First-principles data

crystal; case; theory; remark; result
substrate-free ZrO2 film with a thickness of 10 cation layers, cut parallel to the (110) plane of the polar Pca21 crystal; c as the polar axis, unpassivated; r²SCAN+rVV10; not checked against measurements; "mean metal–ligand bond distance ⟨d⟩ in metal layer 1 numbered from the surface and averaged over the two faces 2.075 Å; mean metal–ligand bond distance ⟨d⟩ in metal layer 2 numbered from the surface and averaged over the two faces 2.143 Å; mean metal–ligand bond distance ⟨d⟩ in metal layer 3 numbered from the surface and averaged over the two faces 2.144 Å; mean metal–ligand bond distance ⟨d⟩ in metal layer 4 numbered from the surface and averaged over the two faces 2.148 Å; mean metal–ligand bond distance ⟨d⟩ in metal layer 5 numbered from the surface and averaged over the two faces 2.148 Å"
isolated slab with 6 metal-atom layers built from bulk P42/nmc HfO2 in the (110) orientation; planes indexed using lattice constants 3.6, 3.6, 5.2 Å, surface oxygen replaced by NH, 1 on each face of the 26 Å² cell; r²SCAN+rVV10; "not checked against measurements; the film left that phase as it relaxed, and what it became depends on the search"; "mean metal–ligand bond distance ⟨d⟩ in metal layer 1 numbered from the surface and averaged over the two faces 2.075 Å; mean metal–ligand bond distance ⟨d⟩ in metal layer 2 numbered from the surface and averaged over the two faces 2.124 Å; mean metal–ligand bond distance ⟨d⟩ in metal layer 3 numbered from the surface and averaged over the two faces 2.134 Å"
substrate-free Hf0.5Zr0.5O2 film 5 cation layers thick, cut parallel to the (210) plane of the antipolar Pbca crystal; indexed with a = 10.0 Å, b = 5.2 Å, c = 5.1 Å, alternating Hf/Zr layers, no adsorbates; r²SCAN+rVV10; not checked against measurements; "mean nearest-neighbor cation–anion distance in cation layer 1 from the face with higher E_vac 2.040 Å; mean nearest-neighbor cation–anion distance in cation layer 2 from the face with higher E_vac 2.143 Å; mean nearest-neighbor cation–anion distance in cation layer 3 from the face with higher E_vac 2.138 Å; mean nearest-neighbor cation–anion distance in cation layer 4 from the face with higher E_vac 2.137 Å; mean nearest-neighbor cation–anion distance in cation layer 5 from the face with higher E_vac 2.069 Å"